{"compound": "cubic gold", "space_group": "Fm3̄m, No. 225", "system": "Fᵢ, at 1 bar F₂, assuming no compound formation", "method": "r²SCAN", "remark": "not checked against measurements; beyond the dilute limit, so only a formal value", "log₁₀ solubility of F (F/host atomic ratio) at 100 °C": -1.3}